First-principles data

r²SCAN+rVV10 gives the band of the Si-O stretch of O bonded to Hf and Si (mixed with the Hf-O stretch of O bonded to Hf and Si; one mode per cell) at the reacting site before the step O-HfI3* + H2O → O-HfI2(OH)* + HI (earlier: HfI4 binds at O-H and loses I as HI) on OH-terminated α-cristobalite SiO2(101) with 4.9 single Si-OH groups per nm² (slab model with a cell area of 1.6 nm²) (remark: not checked against measurements) an infrared intensity (per cell, field normal to the surface) of 400 km/mol.
r²SCAN+rVV10 predicts that the band of the torsion of BH2 bonded to Si (one mode per cell) at the reacting site after the step BH3(g) → BH2* + H* (at the two atoms of one dimer (bare Si and bare Si)) on clean Si0.25Ge0.75(001)-2×1 (slab model with a cell area of 2.5 nm²) (remark: not checked against measurements; the product may have lower forms) has an infrared intensity (per cell, field normal to the surface) of 0.0 km/mol.
rev-vdW-DF2 predicts that the band of the antisymmetric Si-C stretch of CH3 bonded to Si (mixed with the rock of CH3 bonded to Si; one mode per cell) at the reacting site after the step O-H* + SiMe3(NMe2) → O-SiMe3* + HNMe2 on hydroxylated (001) surface of monoclinic ZrO2 with 7.5 bridging OH groups per nm² (slab model with a cell area of 1.1 nm²) (remark: not checked against measurements; the product may have lower forms) has an infrared intensity (per cell, field normal to the surface) of 0.6 km/mol.
rev-vdW-DF2 predicts that the band of the wag of SiH2 bonded to C and Si (mixed with the Si-C stretch of CH3 bonded to Si; rock of CH3 bonded to Si; one mode per cell) at the reacting site after the step SiH3CH3(g) → SiH2CH3* + H* (at the two atoms of one dimer (bare Si and bare Si)) on clean Si0.5Ge0.5(001)-2×1 (slab model with a cell area of 2.5 nm²) (remark: not checked against measurements; the product may have lower forms) has an infrared intensity (per cell, field normal to the surface) of 8.3 km/mol.
r²SCAN+rVV10 gives the band of the Ga-O stretch of O bonded to Ga and Mo (mixed with the Mo-O stretch of O bonded to Ga and Mo; one mode per cell) at the reacting site before the step O-H* + O-MoO2Cl* → (O)2MoO2* + HCl (earlier: MoO2Cl2 binds at O-H and loses Cl as HCl) on amorphous InGaZnO4 with 6.9 OH/nm² (slab model with a cell area of 1.2 nm²) (remark: not checked against measurements; one small patch, and a learned potential made the glass; less sure, as it couples to atoms that were held) an infrared intensity (per cell, field normal to the surface) of 4.9 km/mol.
GGA-PBEsol predicts that the band of the C-C stretch of CH3 bonded to C (the lower in wavenumber of 2 such; 2 modes per cell) at the reacting site after the step Si-H* + Ir(acac)3 → Si-Ir(acac)2* + Hacac on (2×1)-reconstructed Si(100) surface with each dimer atom capped by a single H (slab model with a cell area of 1.2 nm²) (remark: not checked against measurements; the product may have lower forms) has an infrared intensity (per cell, field normal to the surface) of 0.8 km/mol.
GGA-PBEsol gives the band of the antisymmetric C-H stretch of CH3 bonded to Si (6 modes per cell) at the reacting site after the step SiMe3(NMe2) → SiMe3* + NMe2* on clean Cu(111) (slab model with a cell area of 0.9 nm²) (remark: not checked against measurements; the product may have lower forms) an infrared intensity (per cell, field normal to the surface) of 13 km/mol.
GGA-PBEsol gives the band of the antisymmetric deformation of CH3 bonded to Ga and Mo (the higher in wavenumber of 2 such; one mode per cell) at the reacting site after the step GaMe3 → GaMe2* + Me* on bare Mo(110) (1.1 nm² cell) (remark: not checked against measurements; the product may have lower forms) an infrared intensity (per cell, field normal to the surface) of 2.2 km/mol.
rev-vdW-DF2 gives the band of the bend of OH bonded to two Hf (the highest in wavenumber of 7 such; one mode per cell) at the reacting site before the step O-H* + O-Hf(OH)3* → (O)2Hf(OH)2* + H2O (earlier: HfCl4 binds at O-H and loses Cl as HCl, then H2O replaces the grafted group's Cl with OH, releasing HCl (three times)) on HfO2(-111) (monoclinic, hydroxylated, terminal OH 2.3/nm², bridging OH 2.3/nm²) (slab model with a cell area of 1.3 nm²) (remark: not checked against measurements) an infrared intensity (per cell, field normal to the surface) of 0.8 km/mol.
r²SCAN+rVV10 gives the band of the bend of CH bonded to two C (mixed with the C-C stretch of CH bonded to two C; the highest in wavenumber of 9 such; one mode per cell) at the reacting site after the step O-H* + SiPh(OMe)3 → O-SiPh(OMe)2* + MeOH on hydroxylated α-Al2O3(0001) (15.3 bridging OH/nm²) (slab model with a cell area of 1.4 nm²) (remark: not checked against measurements; the product may have lower forms) an infrared intensity (per cell, field normal to the surface) of 0.3 km/mol.
r²SCAN+rVV10 predicts that the band of the antisymmetric deformation of CH3 bonded to three Rh (2 modes per cell) at the reacting site after the step InMe3 → InMe2* + Me* on clean Rh(111) (slab model with a cell area of 1.0 nm²) (remark: not checked against measurements; the product may have lower forms) has an infrared intensity (per cell, field normal to the surface) of 0.0 km/mol.
GGA-PBEsol gives the band of the Ge-H stretch of GeH bonded to B and two Ge (one mode per cell) at the reacting site after the step BH3(g) → BH2* + H* (at the two atoms of one dimer (bare Ge and bare Ge)) on bare germanium (001) surface with a 2×1 reconstruction (slab model with a cell area of 2.6 nm²) (remark: not checked against measurements; other bonds also changed, which the equation doesn't show; the product may have lower forms) an infrared intensity (per cell, field normal to the surface) of 13 km/mol.
GGA-PBEsol gives the band of the Ir-H stretch of IrH bonded to 9 Ir (one mode per cell) at the reacting site before the step Me* + H* → CH4 (earlier: CH4 dissociates at a bond to H) on clean Ir(111) (slab model with a cell area of 1.0 nm²) (remark: not checked against measurements) an infrared intensity (per cell, field normal to the surface) of 0.1 km/mol.
r²SCAN+rVV10 gives the band of the bend of OH bonded to Ti (mixed with the torsion of OH bonded to Ti; the highest in wavenumber of 4 such; 2 modes per cell) on hydroxylated anatase TiO2(001), with 4.7 terminal OH per nm² (1.3 nm² cell) (remark: not checked against measurements; the real surface's full reconstruction is left out) an infrared intensity (per cell, field normal to the surface) of 99 km/mol.
rev-vdW-DF2 gives the band of the antisymmetric C-H stretch of CH3 bonded to C (4 modes per cell) at the reacting site after the step ZnEt* → Zn* + Et* (earlier: ZnEt2 dissociates at its bond to Et) on clean Ru(0001) (slab model with a cell area of 1.0 nm²) (remark: not checked against measurements; the product may have lower forms) an infrared intensity (per cell, field normal to the surface) of 5.9 km/mol.
GGA-PBEsol predicts that the band of the Si-O stretch of OH bonded to Si (the lower in wavenumber of 2 such; 11 modes per cell) on OH-functionalized 4H-SiC(0001) with one group per top-layer Si atom (slab model with a cell area of 1.0 nm²) (remark: not checked against measurements; an idealized termination) has an infrared intensity (per cell, field normal to the surface) of 0.0 km/mol.